Crystal & Symmetry & System & Method & Result \\
\hline
perovskite KTaO3 & - & +2.4% [110]/[001] shear strain & r2SCAN & E_strain 2.460 meV per atom; shear stress 2.585 GPa \\
Cs3K2AuSb2 & R-3m & (0001) biaxial strain, ε_∥ = +2.4%, ε_⊥ = 0 & PBEsol & E_strain 5.652 meV per atom; average of the two in-plane principal stresses (tension taken as positive) 0.894 GPa \\
Cr2Ir & Cmcm & +2.25% [100]/[010] shear strain & PET-OMat-S (machine-learned potential) & E_strain 2.444 meV per atom; shear stress 2.728 GPa \\
tetragonal SrC2 & I4/mmm & -1.5% isotropic strain within the (001) plane & LAK & E_strain 3.843 meV per atom; average of the two in-plane principal stresses (tension taken as positive) -1.966 GPa \\
Sr2SiF8 & C2/m & +2% uniaxial strain along [001] & PBEsol & E_strain 1.846 meV per atom; uniaxial stress (+ tensile, − compressive) 2.063 GPa \\
ZrSe2 & R-3m & -1.5% biaxial strain in the (0001) plane & r2SCAN+D3(BJ) & E_strain 5.233 meV per atom; average of the two in-plane principal stresses (tension taken as positive) -2.137 GPa \\
Ba3Hf2O7 & I4/mmm & +0.75% isotropic strain within the (100) plane & PBEsol & E_strain 1.575 meV per atom; average of the two in-plane principal stresses (tension taken as positive) 2.128 GPa \\
K2Na2OSe & P4mm & -0.8% isotropic strain within the (100) plane & vdW-DF-cx & E_strain 0.629 meV per atom; average of the two in-plane principal stresses (tension taken as positive) -0.505 GPa \\
Zr5Co & P4/mmm & +4.5% [100]/[001] shear strain & PET-OMat-S (machine-learned potential) & E_strain 4.079 meV per atom; shear stress 1.383 GPa \\
BaB2SnO6 & R-3 & -0.5% isotropic strain within the (0001) plane & r2SCAN & E_strain 0.389 meV per atom; average of the two in-plane principal stresses (tension taken as positive) -0.993 GPa \\
bcc Ta & - & -1% isotropic strain within the (111) plane & EAM (force field) & E_strain 3.542 meV per atom; average of the two in-plane principal stresses (tension taken as positive) -3.149 GPa \\
MgZnO2 & Pmmn & +1.5% isotropic strain within the (100) plane & r2SCAN & E_strain 4.650 meV per atom; average of the two in-plane principal stresses (tension taken as positive) 5.232 GPa \\
LuMoO4Cl & P-1 & +2% isotropic strain within the (001) plane & r2SCAN & E_strain 6.527 meV per atom; average of the two in-plane principal stresses (tension taken as positive) 2.999 GPa \\
InBN2 & P-4m2 & -1.5% uniaxial strain along [001] & r2SCAN & E_strain 2.421 meV per atom; uniaxial stress (+ tensile, − compressive) -4.944 GPa \\
A15 V3Au & - & -2.4% isotropic strain within the (001) plane & OFR2 & E_strain 23.61 meV per atom; average of the two in-plane principal stresses (tension taken as positive) -11.58 GPa \\
MgNbVO2F8 & Cm & uniaxially strained by +3.6% along [100] & rVV10 & E_strain 2.474 meV per atom; uniaxial stress (+ tensile, − compressive) 1.452 GPa \\